BaCaAu2As2 (barium calcium gold arsenide) (space group P-3m1), neutral Au vacancy defect (Vac_Au), 24-atom simulation cell, with respect to the elemental phases | rev-vdW-DF2 (remark: doubtful: it includes the strain energy of another functional's geometry) | formation energy 0.8 eV
Pb5SnSe3Te3 (space group Cm), neutral Se vacancy (site 1 of 3), 36-atom cell, from the pure elements | MACE-MPA-0 (machine-learned potential) | formation energy 1.9 eV